Calculated properties

Within r²SCAN+rVV10 with HSE06 band edges, the dicobalt boride (211) (I4/mcm)/molybdenum disulfide (0001) (P63/mmc) interface (remark: this method failed a lab check: a barrier's change between two metals on one substrate) is found to have a barrier height ΦBn of 0.59 eV and a barrier height ΦBp of 0.86 eV.